cubic AuAgPd2 (Fm-3m, No. 225) / DFT-PBEsol / shear modulus (Hill average): 32.64 GPa / Young's modulus (Hill average): 91.99 GPa / elastic constant C11: 171.8 GPa / elastic constant C12: 167.8 GPa / elastic constant C44: 99.34 GPa / Poisson's ratio (Hill average): 0.409
tetragonal iridium(IV) oxide (P4_2/mnm, No. 136) / SevenNet-0 (machine-learned potential) / shear modulus (Hill average): 65.95 GPa / Young's modulus (Hill average): 182.2 GPa / elastic constant C11: 266.9 GPa / elastic constant C12: 217.2 GPa / elastic constant C13: 247.0 GPa / elastic constant C33: 472.4 GPa
tetragonal Al2CoNb (I-4m2, No. 119) / PET-OMat-S (machine-learned potential) / shear modulus (Hill average): 40.41 GPa / Young's modulus (Hill average): 110.9 GPa / elastic constant C11: 181.2 GPa / elastic constant C12: 145.7 GPa / elastic constant C13: 119.7 GPa / elastic constant C33: 172.1 GPa
tetragonal BaKI2Br (P4/mmm, No. 123) / AM05 / shear modulus (Hill average): 4.76 GPa / Young's modulus (Hill average): 12.81 GPa / elastic constant C11: 32.97 GPa / elastic constant C12: 3.78 GPa / elastic constant C13: 3.13 GPa
orthorhombic CoNiRuTa (Pmmm, No. 47) / PET-OMat-S (machine-learned potential) / shear modulus (Hill average): 114.0 GPa / Young's modulus (Hill average): 293.3 GPa / Poisson's ratio (Hill average): 0.287 / longitudinal speed of sound in a polycrystal: 5.489 km/s / transverse speed of sound in a polycrystal: 3.001 km/s / elastic Debye temperature: 422.5 K
hexagonal Co6MoW (P-6m2, No. 187) / PET-OMat-S (machine-learned potential) / shear modulus (Hill average): 131.9 GPa / Young's modulus (Hill average): 334.8 GPa / elastic constant C11: 433.3 GPa / elastic constant C12: 166.2 GPa / elastic constant C13: 129.7 GPa / elastic constant C33: 460.4 GPa
Sc2FeO3S (P-6m2) / PET-OMat-S (machine-learned potential) (remark: doubtful: it relaxed to a cell whose proportions differ from the given one's by over 8%) / shear modulus (Hill average): 25.07 GPa / Young's modulus (Hill average): 63.30 GPa / elastic constant C11: 219.9 GPa / elastic constant C12: 110.7 GPa / elastic constant C13: 0.49 GPa / elastic constant C33: 14.63 GPa
hexagonal BiSnNi2 (P-6m2, No. 187) / MACE-MPA-0 (machine-learned potential) / shear modulus (Hill average): 42.16 GPa / Young's modulus (Hill average): 109.2 GPa / elastic constant C11: 137.4 GPa / elastic constant C12: 75.32 GPa / elastic constant C13: 61.22 GPa / elastic constant C33: 130.0 GPa
cubic TiZrBa2O6 (Fm-3m, No. 225) / SevenNet-l3i5 (machine-learned potential) / shear modulus (Hill average): 91.25 GPa / Young's modulus (Hill average): 229.2 GPa / elastic constant C11: 279.4 GPa / elastic constant C12: 94.75 GPa / elastic constant C44: 90.55 GPa / Poisson's ratio (Hill average): 0.256
La6HgInC2 (P4/mmm) / SevenNet-0 (machine-learned potential) / shear modulus (Hill average): 19.96 GPa / Young's modulus (Hill average): 53.84 GPa / elastic constant C11: 97.34 GPa / elastic constant C12: 40.33 GPa / elastic constant C13: 40.46 GPa / elastic constant C33: 97.62 GPa
orthorhombic Ru3Mn3Ge2 (Amm2, No. 38) / PET-OMat-S (machine-learned potential) / shear modulus (Hill average): 56.86 GPa / Young's modulus (Hill average): 151.3 GPa / Poisson's ratio (Hill average): 0.330 / longitudinal speed of sound in a polycrystal: 4.890 km/s / transverse speed of sound in a polycrystal: 2.461 km/s / elastic Debye temperature: 344.5 K
rhombohedral In2Al3N5 (R-3m, No. 166) / DFT-PBE / shear modulus (Hill average): 133.1 GPa / Young's modulus (Hill average): 329.0 GPa / elastic constant C11: 410.3 GPa / elastic constant C12: 128.7 GPa / elastic constant C13: 78.15 GPa
orthorhombic GaInCdS4 (P222, No. 16) / MACE-MPA-0 (machine-learned potential) / shear modulus (Hill average): 18.13 GPa / Young's modulus (Hill average): 46.62 GPa / Poisson's ratio (Hill average): 0.286 / longitudinal speed of sound in a polycrystal: 3.894 km/s / transverse speed of sound in a polycrystal: 2.133 km/s / elastic Debye temperature: 241.2 K
rhombohedral SnCdMgGeO6 (R3, No. 146) / SevenNet-l3i5 (machine-learned potential) / shear modulus (Hill average): 60.00 GPa / Young's modulus (Hill average): 156.7 GPa / elastic constant C11: 272.4 GPa / elastic constant C12: 122.8 GPa / elastic constant C13: 67.77 GPa / elastic constant C33: 188.8 GPa
tetragonal germanium (P4_32_12, No. 96) / Tersoff (force field) / shear modulus (Hill average): 22.03 GPa / Young's modulus (Hill average): 54.14 GPa / energy relative to the lonsdaleite structure: 484.7 meV/atom / Poisson's ratio (Hill average): 0.229 / Vickers hardness (empirical estimate): 3.327 GPa / longitudinal speed of sound in a polycrystal: 3.364 km/s; vs experimental value: Ge (Fd-3m): Young's modulus = 132 GPa, Poisson's ratio = 0.28, microindentation hardness = 7.85 GPa (single crystal), longitudinal speed of sound = 5400 m/s; Ge (diamond, Fd-3m): shear modulus = 56.6 GPa (isotropic polycrystal average)
rhombohedral GaBP2 (R3m, No. 160) / DFT-PBEsol / shear modulus (Hill average): 80.40 GPa / Young's modulus (Hill average): 194.4 GPa / elastic constant C11: 211.7 GPa / elastic constant C12: 51.49 GPa / elastic constant C13: 50.57 GPa
hexagonal Pb3Si3N8 (P-6, No. 174) / MACE-MPA-0 (machine-learned potential) / shear modulus (Hill average): 34.08 GPa / Young's modulus (Hill average): 87.04 GPa / elastic constant C11: 100.5 GPa / elastic constant C12: 49.07 GPa / elastic constant C13: 27.67 GPa / elastic constant C33: 185.6 GPa
sulvanite Cu3NbS4 (P-43m) / DFT-PBE / shear modulus (Hill average): 23.72 GPa / Young's modulus (Hill average): 59.55 GPa / elastic constant C11: 91.16 GPa / elastic constant C12: 15.22 GPa / elastic constant C44: 17.15 GPa
rhombohedral Sn2CdMgO6 (R3, No. 146) / SevenNet-0 (machine-learned potential) / shear modulus (Hill average): 50.46 GPa / Young's modulus (Hill average): 134.3 GPa / elastic constant C11: 239.9 GPa / elastic constant C12: 120.3 GPa / elastic constant C13: 82.00 GPa / elastic constant C33: 170.2 GPa
orthorhombic Cu2BrI (Pmc2_1, No. 26), fixed Cu2ClI cell / DFT-PBE / shear modulus (Hill average): 11.33 GPa / Young's modulus (Hill average): 31.90 GPa
MnFeC2O6 (R-3) / PET-OMat-S (machine-learned potential) / shear modulus (Hill average): 47.21 GPa / Young's modulus (Hill average): 122.5 GPa / elastic constant C11: 201.6 GPa / elastic constant C12: 77.85 GPa / elastic constant C13: 61.23 GPa / elastic constant C33: 128.9 GPa
tetragonal CoPdSi2 (P4/mmm, No. 123) / MACE-MPA-0 (machine-learned potential) (remark: doubtful: it relaxed to a cell whose proportions differ from the given one's by over 8%) / shear modulus (Hill average): 20.13 GPa / Young's modulus (Hill average): 58.77 GPa / elastic constant C11: 331.3 GPa / elastic constant C12: 194.3 GPa / elastic constant C13: 207.1 GPa / elastic constant C33: 331.8 GPa
Ta2Ag (I4/mcm) / PET-OMat-S (machine-learned potential) / shear modulus (Hill average): 24.59 GPa / Young's modulus (Hill average): 70.72 GPa / elastic constant C11: 272.4 GPa / elastic constant C12: 165.0 GPa / elastic constant C13: 132.2 GPa / elastic constant C33: 309.1 GPa
orthorhombic SiPN3 (Amm2, No. 38) / PET-OMat-S (machine-learned potential) (remark: doubtful: the cell is unstable against strain in DFT) / shear modulus (Hill average): 109.1 GPa / Young's modulus (Hill average): 280.6 GPa / Poisson's ratio (Hill average): 0.286 / longitudinal speed of sound in a polycrystal: 10.93 km/s / transverse speed of sound in a polycrystal: 5.987 km/s / elastic Debye temperature: 892.9 K